Q: What does r2SCAN+D3(BJ)-ATM give for Au4CuGa (Cmmm)?
A: The volume per atom is 16.0 Å³/atom.

Task: estimate the r²SCAN result for Ga_i[0] in hexagonal Co3Ga2Y (P6/mmm) (36-atom simulation cell).
Answer: electronic DOS in a window of about ±0.4 eV centered on the Fermi energy 0.740 states/eV per atom

Task: estimate the PBEsol+DMFT result for the (010) surface plane of monoclinic MoN6Sc5 (C2/m) (film 4.7 angstroms in thickness).
Answer: computed band gap E_g 0.00 eV

Q: What does GGA-PBEsol give for orthorhombic Cd3MgO4 (Cmmm)?
A: The bulk modulus is 146 GPa.

Q: What does HSE give for the (100) surface plane of orthorhombic Cd5S3Te2 (Imm2) (film 4.3 angstroms in thickness)?
A: The conduction band minimum below the vacuum level is 3.33 eV.

Task: estimate the MACE-MPA-0 (machine-learned potential) result for the (100) surface plane of tetragonal As2BaIrNi (I-4m2) (film 6.0 angstroms in thickness).
Answer: surface energy σ 0.73 J/m^2

Task: estimate the PBEsol+DMFT result for tetragonal NiPt6W (P4/mmm).
Answer: maximum long-time d-shell magnetic moment in the paramagnetic phase 0.696 μ_B and maximum equal-time d-shell moment 1.042 μ_B

Q: What does optPBE-vdW give for the (110) surface plane of orthorhombic Ge2NiRuTi2 (Pmn21) (film 9.7 angstroms in thickness) (remark: doubtful: it includes the strain energy of another functional's geometry)?
A: The surface energy σ is 1.86 J/m^2.